Co1 Ge4 La2 Pd1 Si2 (space group #99), (2+2) SL | DFT-r2SCAN | heat of formation: -0.64 eV/atom
Co2ZrSi2 (space group I4/mmm) | BEEF-vdW (remark: doubtful: it includes the strain energy of another functional's geometry) | heat of formation: -0.77 eV/atom
YS2 (space group Immm) | DFT-r2SCAN | heat of formation: -2.00 eV/atom
Ga1 In1 Pt2 Si2 (space group #11), (2+2) SL | DFT-r2SCAN | heat of formation: -0.54 eV/atom
HfZrCu2SnSiP2 (space group P-4m2), 2 + 2 superlattice | PET-MAD-S 1.6 (machine-learned potential) | heat of formation: -0.62 eV/atom
Ag3Au3Sn2 (space group Pmm2), 1 + 1 superlattice | DFT-PBEsol | heat of formation: -0.06 eV/atom
Sc2 Se1 Te1 (space group #160) | RPA@r2SCAN | heat of formation: -1.52 eV/atom
Mg1 Pb1 Se1 Te1 (space group #186) | AM05 (remark: doubtful: it includes the strain energy of another functional's geometry) | heat of formation: -0.67 eV/atom
Mg2La3Ga (space group Cmmm) | DFT-r2SCAN | heat of formation: -0.30 eV/atom
Ag2 Bi1 Sb1 (space group #51), (1+1) SL | DFT-PBEsol | heat of formation: 0.06 eV/atom
Fe1 Mg1 Pt2 (space group #47) | DFT-PBEsol | heat of formation: -0.45 eV/atom
Ga6N3P2As (space group Pm) | DFT-PBEsol | heat of formation: -0.29 eV/atom
Cu6TiIn (space group Pmm2), 1 + 1 superlattice | DFT-PBEsol | heat of formation: -0.01 eV/atom
Co2 Mn2 Pb1 Sn1 Zr2 (space group #31), (2+2) SL | r2SCAN+rVV10 (remark: doubtful: the cells may be in different spin or electronic states, so their differences needn't come from the stated change) | heat of formation: -0.12 eV/atom
Mo3 S4 Se4 W1 (space group #6) | MACE-MPA-0+D3(BJ) (machine-learned potential) | heat of formation: -0.81 eV/atom
Br1 Cl1 Cr1 F1 In1 (space group #47), (1+1) SL | vdW-DF2 (remark: doubtful: it includes the strain energy of another functional's geometry) | heat of formation: -1.61 eV/atom